Crystal	Symmetry	System	Functional	Strain-induced change in total energy [meV/atom]	Average in-plane stress (σxx + σyy)/2 (tensile > 0) [GPa]
AlSiCN	No. 156	-1.5% biaxial strain in the (11-20) plane	PET-OMAD-S+D3(BJ) (machine-learned potential)	6.644	-7.025